According to PBEsol, YCo2P2 in P4/nmm (remark: without LO-TO splitting) has an ω_max(Γ) of 423 1/cm.
According to PBEsol, CaMg4Au2 in P42/mnm (remark: without LO-TO splitting) has an ω_max(Γ) of 314 1/cm.
According to PBEsol, BaMgAu2Al2 in P-3m1 (remark: without LO-TO splitting) has an ω_max(Γ) of 295 1/cm.
According to LDA, PoSbBr in P3m1 (remark: without LO-TO splitting) has an ω_max(Γ) of 172 1/cm.